We ran MS1 on cubic AlMgScY [F-43m, no. 216] and found that its density of states N(E) averaged over approximately EF ± 0.2 eV is 0.552 states/eV per atom and its ⟨vF⟩ is 3.778 10⁵ m/s. When tetragonal CdCsLiTe2 [I-4m2, no. 119] is calculated with DFT (PBEsol), the static refractive index n(0) averaged over directions is 2.485. We ran DFT (r2SCAN) on hexagonal InSnTi6 [P-6m2, no. 187] and found that its formation energy per atom is -0.27 eV/atom. We ran DFT (r2SCAN) on Mg2BeP2 [P3m1] and found that its average volume per atom is 17.7 Å³ per atom. We ran DFT (r2SCAN) on orthorhombic InLiMn2Sn2 [Imma, no. 74] and found that its formation energy per atom is -0.10 eV/atom. We ran HISS on tetragonal PdPtSi4 [P4/mmm, no. 123] (at p = 5 GPa) and found that its lowest zone-centre optic mode frequency (negative when imaginary) is 80.65 cm⁻¹. When rhombohedral Cl6Rb3Sc [R-3, no. 148] is calculated with TASK (remark: doubtful), the mh* (harmonic average over directions) is 5.511 m_0. When trigonal CaF6Sn [P312, no. 149] (at p = 8 GPa) is calculated with QSGW, the computed band-gap energy is 11.89 eV.